First-principles data

[rev-vdW-DF2] α-cristobalite SiO2(101) surface with 4.9 single silanol groups per nm², band of the Hf-O stretch of OH bonded to Hf (mixed with the motion of the slab's own bonds; the highest in wavenumber of 3 such; one mode per cell) at the reacting site before the step Hf-O-H* + GaMe3 → Hf-O-GaMe2* + CH4 (earlier: HfCl4 binds at O-H and loses Cl as HCl, then H2O replaces the grafted group's Cl with OH, releasing HCl (three times)), 1.6 nm² per periodic cell (remark: not checked against measurements; less sure, as it couples to atoms that were held): infrared intensity per cell for polarization perpendicular to the surface = 90 km/mol
[rev-vdW-DF2] bare amorphous InGaZnO4, band of the rock of CH3 bonded to Al (mixed with the Zn-O stretch of O bonded to Al and three Zn; Al-C stretch of CH3 bonded to Al; the 4th highest in wavenumber of 4 such; one mode per cell) at the reacting site before the step AlMe2* → AlMe* + Me* (earlier: AlMe3 monomer dissociates at its bond to Me), 1.2 nm² per periodic cell (remark: not checked against measurements; one small patch, and a learned potential made the glass): infrared intensity per cell for polarization perpendicular to the surface = 2.1 km/mol
[GGA-PBEsol] Ru(0001), with a quarter layer of O in hcp hollows (2×2), band of the symmetric Ru-O stretch of O bonded to three Ru and Ti (the higher in wavenumber of 2 such; one mode per cell) at the reacting site after the step TiCl4 → TiCl3* + Cl*, 1.0 nm² cell (remark: not checked against measurements; the product may have lower forms): infrared intensity per cell for polarization perpendicular to the surface = 3.3 km/mol
[GGA-PBEsol] H-terminated Si(110) (apart from the reaction site), band of the bend of SiH bonded to three Si (the lower in wavenumber of 2 such; one mode per cell) beside the reacting site before the step SiH3CH3(g) → SiH2CH3* + H* (at two bonded surface atoms (bare Si and bare Si)), 1.3 nm² per periodic cell (remark: not checked against measurements; rough, from few k-points): sum of the two in-plane components of the infrared intensity per cell = 70 km/mol